| Formula | Space group | Theory | Modulus of rigidity (G) [GPa] | Young's modulus [GPa] |
|---|---|---|---|---|
| Sn₃BaO₄ | P6̄2c, no. 190 | r2SCAN+rVV10 | 25 | 64 |
| Mg₂SrN₂ | P3̄m1, no. 164 | r²SCAN | 78 | 186 |
| V₂MgRb₂O₇ | P4̄2₁m, no. 113 | r2SCAN+U | 19 | 50 |
| IrCaGe₂ | Immm, no. 71 | r²SCAN | 38 | 103 |
| Rh₃Ti₄ | R3̄, no. 148 | r²SCAN | 36 | 102 |
| Ga₂Zr | Cmmm, no. 65 | r2SCAN+rVV10 | 73 | 180 |
| BiSc7In8Se16 | C2/m | r²SCAN | 25 | 63 |
| SnCdNa₂S₄ | I4̄, no. 82 | r2SCAN+rVV10 | 7 | 20 |
| FeTaGe | Pnma, no. 62 | r2SCAN+rVV10 | 89 | 231 |
| Mn13Ge2 | P-1 | r²SCAN | 42 | 107 |
| Bi₂AlIn | I4̄2d, no. 122 | GGA-PBEsol | 19 | 49 |
| Sc₄GeTe₄ | C2/m, no. 12 | r2SCAN+rVV10 | 36 | 87 |
| ZnLa₂O₄ | P4₂/ncm, no. 138 | r²SCAN | 52 | 138 |
| Zr₃InN₂ | P6₃/mmc, no. 194 | r²SCAN | 103 | 258 |
| Ho6P5 | C2/m | r2SCAN+rVV10 | 59 | 143 |
| Ca2BiCrO6 | P21/c | r2SCAN+U | 81 | 207 |
| Fe₆Ge₂Si | P6̄2m, no. 189 | r²SCAN | 68 | 180 |
| Ti4Cd2N | Fd-3m | r²SCAN | 57 | 151 |
| CuPd₂ | I4/mmm, no. 139 | r²SCAN | 55 | 148 |
| La5InSe4 | I4/m | r2SCAN+rVV10 | 35 | 88 |
| SnPt₃K₂Se₆ | P3̄m1, no. 164 | r2SCAN+rVV10 | 17 | 42 |
| kesterite CdCu₂GeSe₄ | - | r²SCAN | 25 | 65 |
| Hf₂Ge | Pnma, no. 62 | r²SCAN | 63 | 163 |
| PdMg₂Sr | Cmcm, no. 63 | r²SCAN | 18 | 46 |